First-principles data

At the GGA-PBEsol level, the La-Ni compound La₂Ni [I4/mcm, no. 140] shows a mean atomic volume of 25 Å³/atom.

According to r²SCAN+D3(BJ), eta-AuSn4 [Ccce] has a theoretical E_g of 0.0 eV.

According to r²SCAN, ordered HgSe₀.₇₅S₀.₂₅ [Amm2, no. 38] (4 GPa) (remark: without LO-TO splitting) has a top zone-centre optical mode of 281 cm-1.

According to PET-OMAD-S (machine-learned potential), KBeSb (potassium beryllium antimonide) [P-6m2, no. 187] has a mean atomic volume of 27 Å³/atom.

At the GFN1-xTB (tight binding) level, zinc-blende SiGe [F-43m] (+1.5% uniaxial strain along [110]) shows an energy difference ΔE with respect to the unstrained lattice of 1.583 meV/atom and a longitudinal stress in uniaxial tension (+) or compression (−) of 1.520 GPa.

According to BEEF-vdW, WRh3 [P63/mmc] has a density of states N(E) averaged over approximately E_F ± 0.2 eV of 0.819 states/eV per atom.

At the GGA-PBEsol level, the Ta-V-Ga compound TaVGa₂ [Amm2, no. 38] shows a lowest zone-centre optic mode frequency (negative when imaginary) of 67.72 cm-1.

According to HSE06+D3, ordered BeTe₀.₅S₀.₅ [P2/m, no. 10] has a highest zone-center phonon frequency of the computed cell of 622.9 cm-1 and a ΔH_mix relative to BeTe (R-3m) and BeS (R-3m) of 40.88 meV/atom.

According to HSE12s, the Sr-Hf-Pt compound SrHf₂Pt₂ [I4/mmm, no. 139] has a theoretical E_g of 0.0 eV.

At the HSE level, SnSi9 [R3m] (on the lattice of GeSi9) (remark: doubtful) shows a theoretical E_g of 0.2 eV.

According to GGA-PBEsol, CdCuMgSe₄Zn [I-4, no. 82] has a lowest zone-centre optic mode frequency (negative when imaginary) of 57.30 cm-1.

At the GGA-PBEsol level, VSe (vanadium selenide) [P6₃/mmc, no. 194] (-2.4% (0001) biaxial strain) (remark: not the ground state) shows a lowest zone-centre optic mode frequency (negative when imaginary) of 176.6 cm-1.

According to GGA-PBEsol, ClO₂Rb [Cmcm, no. 63] (at the lattice parameters of KO₂Cl) has a total (electronic + ionic) dielectric constant of 7.

According to GGA-PBEsol, CaVO₃ (calcium vanadium oxide) [R-3c, no. 167] has a heat of formation of -2.8 eV atom⁻¹.

At the r²SCAN level, Ba₂LaZrO₆ (barium lanthanum zirconium oxide) [C2/m, no. 12] shows a heat of formation of -3.2 eV atom⁻¹.

According to GGA-PBEsol, ordered Mg₀.₈Zn₀.₂Se [I-4m2, no. 119] has a heat of formation of -1.1 eV atom⁻¹.